Simulation summary

Calculations on the tetragonal Bi₂Mg₄N (100) surface [I4/mmm] (10.9 Å thick film) with LDA yield a workfunction of 4.05 eV.

Calculations on MgCd2ZnTe4 [Cm] with HSE06 (remark: doubtful: it includes the strain energy of another functional's geometry) yield an excess enthalpy over a mechanical mixture of Cm Cd₃ZnTe₄ and Cm Mg₃ZnTe₄ of 0.061 meV atom⁻¹.

Calculations on a neutral Sn-on-Ta antisite in TaSnS2Se2 [P-3m1] (24-atom cell, from the pure elements) with r2SCAN+D3(BJ) yield a formation energy E_f of 2.10 eV.

Calculations on the neutral iodine self-interstitial in trigonal PbCa₂I₆ [P3̄1m] (27-atom simulation cell, with respect to the elemental phases) with MACE-MPA-0+D3(BJ) (machine-learned potential) yield a formation energy E_f of 0.89 eV.